First-principles data

[r²SCAN] ordered Ba0.5Ca0.5 (space group P4/mmm): density = 2.697 g/cm³, mean distance to the nearest neighbour = 4.140 Å, lattice constant a = 4.779 Å, lattice constant c = 4.783 Å, mean distance from the Ca site to its 8 nearest neighbours = 4.140 Å
[r²SCAN] rubidium (Rb) (space group Fddd): density = 1.459 g/cm³, lattice constant a = 4.915 Å, lattice constant b = 17.78 Å, lattice constant c = 17.80 Å; vs experiment: Rb (bc cubic, Im-3m): density 1.53 g/cm³ (293 K)
[r²SCAN] Mg4 S1 Se1 Te2 (space group R3m): density = 3.330 g/cm³, mean distance to the nearest neighbour = 2.602 Å, lattice constant a = 4.330 Å, lattice constant c = 42.70 Å, mean distance from the Mg site to its 4 nearest neighbours = 2.662 Å
[r²SCAN] Nb2WAl (space group Fm-3m): density = 9.761 g/cm³, mean distance to the nearest neighbour = 2.798 Å, lattice constant a = 6.463 Å, mean distance from the Nb site to its 8 nearest neighbours = 2.798 Å
[GGA-PBEsol] lithium hydrogen selenide (LiHSe) (space group Ama2): density = 2.725 g/cm³, mean distance to the nearest neighbour = 1.855 Å, lattice constant a = 6.378 Å, lattice constant b = 5.902 Å, lattice constant c = 5.629 Å, mean distance from the Li site to its 4 nearest neighbours = 2.590 Å
[HSE] Mo1 S2 Sn1 Te2 (space group C2): density = 3.580 g/cm³, mean distance to the nearest neighbour = 2.378 Å, lattice constant a = 8.939 Å, lattice constant b = 10.64 Å, lattice constant c = 6.646 Å, β of the conventional cell = 128.4 °
[r²SCAN] Hf1 Mo1 P1 (space group P-62m): density = 10.83 g/cm³, mean distance to the nearest neighbour = 2.568 Å, lattice constant a = 6.902 Å, lattice constant c = 3.405 Å, mean distance from the Mo site to its 12 nearest neighbours = 2.825 Å
[r²SCAN] C1 Sn1 Ti1 Zr1 (space group P6_3mc): density = 6.797 g/cm³, mean distance to the nearest neighbour = 2.397 Å, lattice constant a = 3.274 Å, lattice constant c = 14.20 Å, mean distance from the Ti site to its 3 nearest neighbours = 2.166 Å
[r²SCAN] Ag1 Sc1 Ta1 (space group P4/nmm): density = 9.559 g/cm³, mean distance to the nearest neighbour = 2.853 Å, lattice constant a = 3.527 Å, lattice constant c = 9.323 Å, mean distance from the Sc site to its 14 nearest neighbours = 3.149 Å
[r²SCAN] Li1 Sb1 Te2 (space group R-3m): density = 5.585 g/cm³, mean distance to the nearest neighbour = 3.045 Å, lattice constant a = 4.320 Å, lattice constant c = 21.19 Å, mean distance from the Li site to its 6 nearest neighbours = 3.033 Å
[r²SCAN] Y3FeNi2 (space group P4/mmm): density = 6.462 g/cm³, mean distance to the nearest neighbour = 2.885 Å, lattice constant a = 3.361 Å, lattice constant c = 10.01 Å, mean distance from the Fe site to its 8 nearest neighbours = 2.878 Å
[r²SCAN] O8 Pb1 Zr3 (space group P-43m): density = 7.301 g/cm³, mean distance to the nearest neighbour = 2.116 Å, lattice constant a = 5.174 Å, mean distance from the Pb site to its 4 nearest neighbours = 2.065 Å
[r²SCAN] Rb2SeCl4I2 (space group I4/mmm): density = 3.552 g/cm³, mean distance to the nearest neighbour = 2.803 Å, lattice constant a = 7.673 Å, lattice constant c = 10.25 Å, mean distance from I to its nearest neighbour = 2.805 Å
[r²SCAN] NiAs-type magnesium sulfide (space group P6_3/mmc): density = 2.661 g/cm³, mean distance to the nearest neighbour = 2.601 Å, lattice constant a = 3.639 Å, lattice constant c = 6.134 Å, mean distance from the S site to its 6 nearest neighbours = 2.601 Å; vs experiment: MgS (Fm-3m): density 2.7 g/cm³
[r²SCAN] C1 N1 Ta1 Ti1 (space group P31m): density = 9.286 g/cm³, mean distance to the nearest neighbour = 2.081 Å, lattice constant a = 5.191 Å, lattice constant c = 5.859 Å, mean distance from the Ti site to its first shell of neighbours = 2.146 Å
[r²SCAN] Au1 Cu2 In1 (space group P4/mmm): density = 11.88 g/cm³, mean distance to the nearest neighbour = 2.751 Å, lattice constant a = 4.070 Å, lattice constant c = 3.704 Å, mean distance from the Cu site to its 12 nearest neighbours = 2.794 Å